Task: estimate the HISS result for Mg$_3$La$_2$ (space group C2/m, no. 12) (remark: doubtful: the cells may differ in a second way, such as a distortion that only some of them made, so their differences needn't come from the stated change).
Answer: D(E) averaged from about 0.4 eV below to about 0.4 eV above E$_F$ 0.740 states/eV per atom

Task: estimate the LDA result for MnCd$_3$O$_4$ (space group Pmmm, no. 47).
Answer: D(E) averaged from about 0.4 eV below to about 0.4 eV above E$_F$ 0.117 states/eV per atom and highest spin magnetic moment among all atomic sites 4.598 μB

Q: What does PBEsol+SOC give for BaCoIrAs$_2$ (space group F222, no. 22)?
A: The D(E) averaged from about 0.4 eV below to about 0.4 eV above E$_F$ is 0.676 states/eV per atom.

Task: estimate the r2SCAN+SOC result for VCuAl (space group P4/nmm, no. 129).
Answer: D(E) averaged from about 0.4 eV below to about 0.4 eV above E$_F$ 0.529 states/eV per atom

Q: What does PBEsol give for HfNb$_3$Ru$_2$ (space group P4/mmm, no. 123)?
A: The D(E) averaged from about 0.4 eV below to about 0.4 eV above E$_F$ is 1.046 states/eV per atom, the Γ-point frequency of the computational cell's topmost phonon branch is 219.9 cm^-1 and the E$_{mix}$ (ref. Hf$_2$Ru and Nb$_2$Ru, both P4/mmm) is 105.4 meV per atom.

Q: What does PBEsol give for FeSnSi (space group I4/mmm, no. 139)?
A: The D(E) averaged from about 0.4 eV below to about 0.4 eV above E$_F$ is 0.566 states/eV per atom, the spin polarization near the Fermi level is 19.61 %, the modulus of rigidity (Hill average) is 86.80 GPa, the polycrystalline Young's modulus (Hill) is 214.6 GPa, the Γ-point frequency of the computational cell's topmost phonon branch is 415.4 cm^-1 and the highest spin magnetic moment among all atomic sites is 0.252 μB.

Q: What does r2SCAN give for CaGe (space group Cmcm, no. 63)?
A: The D(E) averaged from about 0.4 eV below to about 0.4 eV above E$_F$ is 0.377 states/eV per atom and the Γ-point frequency of the computational cell's topmost phonon branch is 221.3 cm^-1.

Q: What does mBEEF give for Sm$_2$Rh$_6$BC (space group Fm$\bar{3}$m, no. 225) (remark: doubtful: the cell isn't fully relaxed)?
A: The D(E) averaged from about 0.4 eV below to about 0.4 eV above E$_F$ is 1.192 states/eV per atom, the spin polarization near the Fermi level is 72.47 % and the highest spin magnetic moment among all atomic sites is 5.302 μB.

Q: What does PBEsol give for YCuSi (space group Cmcm, no. 63)?
A: The D(E) averaged from about 0.4 eV below to about 0.4 eV above E$_F$ is 0.446 states/eV per atom.

Task: estimate the PBEsol+D3(BJ) result for Sn$_5$GeSi$_3$C$_3$ (space group Cm, no. 8).
Answer: D(E) averaged from about 0.4 eV below to about 0.4 eV above E$_F$ 0.123 states/eV per atom

Q: What does r2SCAN+SOC give for V$_2$Pd$_8$NiRu (space group C2/m, no. 12) (uniaxial strain ∥ [010]: +2.4%)?
A: The D(E) averaged from about 0.4 eV below to about 0.4 eV above E$_F$ is 1.066 states/eV per atom.

Task: estimate the r2SCAN+D3(BJ) result for Pt5Se6Te4 (space group P3m1) (at 1 GPa).
Answer: D(E) averaged from about 0.4 eV below to about 0.4 eV above E$_F$ 0.302 states/eV per atom